1. tetragonal CuI2 [No. 123]: MACE-MPA-0 (machine-learned potential) (remark: doubtful: it includes the strain energy of another functional's geometry) formation energy -0.05 eV/atom
2. Ni9Sn2Sb [I4/mmm]: PBEsol (remark: doubtful: the average over energy may be far from the value at the Fermi level itself, and can even change the other way) density of states within about 0.4 eV of the Fermi level 0.874 states/eV per atom
3. cubic TlSnF3 [No. 221], at p = 1.5 GPa: HSE06@PBE calculated smallest direct gap 2.031 eV
4. La2MnTiO6 [Fm-3m]: PBEsol density 7.004 g/cm³, mean distance to the nearest neighbour 2.066 Å, lattice constant a 7.674 Å, mean distance from the Mn site to its 6 nearest neighbours 1.899 Å